crystal & symmetry & theory & remark & ΔE$_f$ [eV per atom] \\
\hline
Au$_2$O & #74 & SevenNet-l3i5 (machine-learned potential) & doubtful: it relaxed to a cell whose proportions differ from the given one's by over 8% & 0.24 \\
Mg$_8$TiSi$_3$S$_{16}$ & #6 & SOGGA & doubtful: it includes the strain energy of another functional's geometry & -1.17 \\